Computed values

Task: estimate the PET-OMat-S (machine-learned potential) result for Na$_2$N$_3$Br in P4/mbm, tetragonal.
Answer: elastic modulus C$_{11}$ 44.44 GPa, elastic modulus C$_{12}$ 52.72 GPa, elastic modulus C$_{13}$ -18.28 GPa, elastic modulus C$_{33}$ 93.58 GPa and elastic modulus C$_{44}$ -1.27 GPa

Task: estimate the SevenNet-0 (machine-learned potential) result for ordered PdIn$_{0.5}$Al$_{0.5}$ in Fm$\bar{3}$m, cubic.
Answer: elastic modulus C$_{11}$ 137.7 GPa, elastic modulus C$_{12}$ 129.2 GPa and elastic modulus C$_{44}$ -16.58 GPa

Task: estimate the HSE06 result for GeSb3 in R-3m.
Answer: elastic modulus C$_{11}$ 89.52 GPa, elastic modulus C$_{12}$ 38.67 GPa, elastic modulus C$_{13}$ 18.99 GPa, elastic modulus C$_{33}$ 27.39 GPa, elastic modulus C$_{44}$ -4.45 GPa and ω$_{max}$(Γ) of the simulation cell 173.1 cm^-1

Q: What does SevenNet-0 (machine-learned potential) give for WNi$_3$Ga$_2$ in P4/mmm, tetragonal (remark: doubtful: it relaxed to a cell whose proportions differ from the given one's by over 8%)?
A: The elastic modulus C$_{11}$ is 181.6 GPa, the elastic modulus C$_{12}$ is 186.3 GPa, the elastic modulus C$_{13}$ is 175.2 GPa, the elastic modulus C$_{33}$ is 197.1 GPa and the elastic modulus C$_{44}$ is 91.84 GPa.

Task: estimate the PBEsol result for RuGeSi in P$\bar{6}$2m, hexagonal (remark: doubtful: the cell is unstable against strain in DFT).
Answer: elastic modulus C$_{11}$ 167.8 GPa, elastic modulus C$_{12}$ 195.6 GPa, elastic modulus C$_{13}$ 120.5 GPa, elastic modulus C$_{33}$ 190.5 GPa and elastic modulus C$_{44}$ 9.68 GPa

Q: What does PBEsol give for K2RbPS4 in I-42m (remark: doubtful: the cell is unstable against strain in DFT)?
A: The elastic modulus C$_{11}$ is 41.83 GPa, the elastic modulus C$_{12}$ is 9.34 GPa, the elastic modulus C$_{13}$ is 10.76 GPa, the elastic modulus C$_{33}$ is 26.02 GPa and the elastic modulus C$_{44}$ is 2.77 GPa.

Q: What does HSE06 give for NbWV2Ge2 in P4mm (remark: doubtful: the cell is unstable against strain in DFT)?
A: The elastic modulus C$_{11}$ is 224.3 GPa, the elastic modulus C$_{12}$ is 277.6 GPa, the elastic modulus C$_{13}$ is 141.6 GPa, the elastic modulus C$_{33}$ is 396.1 GPa and the elastic modulus C$_{44}$ is 95.56 GPa.

Q: What does HSE03 give for Nb$_3$FeRh$_2$ in P4/mmm, tetragonal (remark: doubtful)?
A: The elastic modulus C$_{11}$ is 221.8 GPa, the elastic modulus C$_{12}$ is 207.0 GPa, the elastic modulus C$_{13}$ is 197.8 GPa, the elastic modulus C$_{33}$ is 268.2 GPa and the elastic modulus C$_{44}$ is -1446 GPa.

Q: What does PET-OMAD-S (machine-learned potential) give for CaAl$_2$Se$_4$ in I$\bar{4}$2m, tetragonal?
A: The elastic modulus C$_{11}$ is 37.70 GPa, the elastic modulus C$_{12}$ is 51.50 GPa, the elastic modulus C$_{13}$ is 22.09 GPa, the elastic modulus C$_{33}$ is 39.70 GPa and the elastic modulus C$_{44}$ is -126.8 GPa.

Q: What does HSE06 give for TiNbIn in I4mm, tetragonal (remark: doubtful: the cell is unstable against strain in DFT)?
A: The elastic modulus C$_{11}$ is 125.5 GPa, the elastic modulus C$_{12}$ is 186.9 GPa, the elastic modulus C$_{13}$ is 96.99 GPa, the elastic modulus C$_{33}$ is 186.9 GPa and the elastic modulus C$_{44}$ is 96.82 GPa.

Task: estimate the r2SCAN result for KCu$_2$SbSe$_4$ in I$\bar{4}$2m, tetragonal.
Answer: elastic modulus C$_{11}$ 64.29 GPa, elastic modulus C$_{12}$ 49.46 GPa, elastic modulus C$_{13}$ 36.95 GPa, elastic modulus C$_{33}$ 35.02 GPa and elastic modulus C$_{44}$ -0.40 GPa

Task: estimate the PBEsol result for NiRh4Al5 in P4/m (remark: doubtful: the cell is unstable against strain in DFT).
Answer: elastic modulus C$_{11}$ 299.2 GPa, elastic modulus C$_{12}$ 154.7 GPa, elastic modulus C$_{13}$ 155.2 GPa, elastic modulus C$_{33}$ 301.2 GPa and elastic modulus C$_{44}$ 121.7 GPa